## H_i in the interfacial region of SiO2 on Si(110), 0.0 Å into the Si from interface 2, bonded to 1 O at charge +1, bonded to 1 Si at charge -1
TASK results
remark: one site in one model; a metastable level in HSE06; its depth differs with its charge; the same calculation in HSE06 missed its lab check
transition level above valence band of Si (+1/0): 0.56 eV